Simulation summary

rVV10 gives monoclinic Te2BiAsCl2 (Cm) a theoretical minimum vertical band gap of 0.779 eV.
r²SCAN-L predicts that hexagonal hafnium disilicide (HfSi2) (P6222) (at the lattice parameters of TiSi2) has an electronic density of states near the Fermi level (within about 0.2 eV) of 0.308 states/eV per atom.
HSE06+BSE predicts that trigonal sulfur (S) (P3221) (+1.5% uniaxial deformation along [0001]) has an E_B of the lowest-lying direct exciton of 0.795 eV, a lowest optically allowed excitonic transition energy of 2.899 eV and a refractive index n at 589 nm with electron-hole interaction of 2.659. In the lab, unstrained S (orthorhombic, Fddd) shows a refractive index of 2.04 (at 589 nm, single value).
PET-OMat-S+D3(BJ) (machine-learned potential) predicts that monoclinic C28H20N2O4 (C2/c) has a lowest zone-center optical phonon frequency (negative if imaginary) of 30.95 cm^-1.
HSE12s gives MgHg3Se4 (Pc) a theoretical minimum vertical band gap of 0.714 eV.
HISS predicts that Sr3As2 (R-3c) has a theoretical energy gap of 1.75 eV.
PET-OMat-S (machine-learned potential) gives hexagonal In2CuSnNi2 (P-6m2) a heat of formation of 0.35 eV/atom.
TASK gives rhombohedral Mg2SrAs2O8 (R-3) a theoretical minimum vertical band gap of 5.644 eV.
DFT-r2SCAN predicts that La3Rh2CdGa2 (Amm2) has a heat of formation of -0.67 eV/atom.
DFT-r2SCAN predicts that trigonal BeCd5S3Se3 (P3m1) has a heat of formation of -0.76 eV/atom.
DFT-PBEsol predicts that rhombohedral VSrF6 (R-3m) (AFM stacking of FM (10-11) layers) has a mass density of 4.144 g/cm3 and a nearest-neighbor distance averaged over all atoms of 1.945 Å.
DFT-r2SCAN gives orthorhombic silver aluminate (AgAlO2) (Pna21) (ε_biax = +0.5% in the (001) plane) a strong-absorption edge at α = 10 × 10⁴ cm⁻¹ of 4.155 eV, a power reflection coefficient at 589 nm of 11.37 %, an index of refraction n for 589 nm light of 2.010, an extinction coefficient κ (λ = 589 nm) of 0.105, an index of refraction n for 193 nm light of 2.083 and an extinction coefficient κ (λ = 193 nm) of 0.537.
DFT-PBEsol gives LaMn2SiGeC (P4mm) an electronic density of states near the Fermi level (within about 0.2 eV) of 0.712 states/eV per atom, a degree of spin polarisation around E_F of -11.84 %, a Hill shear modulus of 115.9 GPa, a VRH-averaged elastic modulus E of 283.2 GPa, an elastic stiffness c11 of 357.7 GPa and an elastic stiffness c12 of 117.8 GPa.
DFT-PBEsol gives monoclinic Ga2Al3P2As3 (Cm) a mass density of 3.865 g/cm3, a nearest-neighbor distance averaged over all atoms of 2.392 Å, a unit-cell edge length a of 13.10 Å, a lattice constant b of 3.954 Å, a unit-cell parameter c of 9.671 Å and a β angle of the conventional unit cell of 119.6 deg.
rev-vdW-DF2 predicts that tetragonal Nb5Se2 (I4/mmm) has a heat of formation of -0.44 eV/atom.
DFT-PBEsol predicts that zinc aluminate spinel (sheared by +3% between the [001] and [110] axes) has a hole effective mass m_h* harmonically averaged over directions of 0.892 m₀, an energy relative to the unstrained structure of 3.712 meV atom⁻¹ and a shear stress of 4.183 GPa.
DFT-PBEsol predicts that orthorhombic Ni3Pt2Co3Fe8 (Amm2) (ε_biax = -1.6% in the (100) plane) has a net magnetic moment μ of 1.75 μB per atom.
HSE06+D3 gives trigonal W3S2Se4 (P3m1) (remark: doubtful) a hole effective mass m_h* harmonically averaged over directions of 0.819 m₀.
DFT-PBEsol gives orthorhombic CrTa11 (Cmmm) (+2.4% (001) biaxial strain, out-of-plane dimension fixed) a theoretical energy gap of 0.00 eV.
DFT-PBEsol gives tetragonal Pt5Cr (P4/mmm) (ε_biax = +0.5% in the (001) plane) an out-of-plane strain ε_⊥ for the (001) orientation of -0.538 %.
DFT-r2SCAN predicts that tetragonal Ga3Co2Mn (P4/mmm) has a heat of formation of -0.20 eV/atom.
DFT-r2SCAN predicts that monoclinic Sc3Y2LaO9 (Cm) (remark: doubtful) has a hole effective mass m_h* harmonically averaged over directions of 5.448 m₀.
DFT-PBEsol predicts that cubic HgKBr3 (Pm-3m) (at the lattice parameters of TlHgBr3) has a theoretical energy gap of 0.00 eV.
AM05 predicts that Mn2CuGe (P4/mmm) (spins 90° spiral) has a net magnetic moment μ of 0.00 μB per atom.
SCAN gives trigonal CrSeS (P3m1) an electronic density of states near the Fermi level (within about 0.2 eV) of 0.493 states/eV per atom, a Fermi-surface average of v_F of 4.316 10⁵ m/s, a degree of spin polarisation around E_F of 54.88 % and a max. atomic spin moment m_s of 2.554 Bohr magnetons.
HISS predicts that Cu4PbSiS4Se2 (Cm) (remark: doubtful) has a theoretical minimum vertical band gap of 0.280 eV.
PET-MAD-S 1.6 (machine-learned potential) gives tetragonal Zn4MgS3Se2 (I-4m2) (at the lattice parameters of CdZn4S3Se2) an elastic stiffness c44 of 36.24 GPa, a VRH Poisson's ratio of 0.298, an isotropic aggregate V_P of 4.886 km/s, a polycrystalline transverse sound velocity of 2.623 km/s and a θ_D from elastic constants of 312.0 K.
r²SCAN+SOC predicts that rhombohedral CuPd6 (R-3) has an electronic density of states near the Fermi level (within about 0.2 eV) of 1.699 states/eV per atom.
DFT-HSE06 gives LaVS4 (I41/a) a theoretical minimum vertical band gap of 1.688 eV.
DFT-PBEsol gives orthorhombic Ca2Cs2H2Cl3F (Cmcm) a theoretical energy gap of 3.30 eV.
WC predicts that orthorhombic Zn4SSe2Te (Pmm2) (1 GPa) has a theoretical energy gap of 1.00 eV.
rev-vdW-DF2 gives cubic ordered Cs0.75Rb0.25I (Im-3m) a theoretical minimum vertical band gap of 3.454 eV.